DFT results

| Formula | System | Theory | Remark | ²⁹Si a_iso [MHz] | Axial component b of the ²⁹Si hyperfine tensor (A∥ = a + 2b) [MHz] |
|---|---|---|---|---|---|
| Si | As–vacancy pair (v_Si–As_Si), charge 0, spin 1/2, about Cs symmetry, nucleus: Si with 3 Si at 2.34 Å, with the most spin | r2SCAN on HSE06 geometries | the isotropic part lacks core polarization | -341 | -56.1 |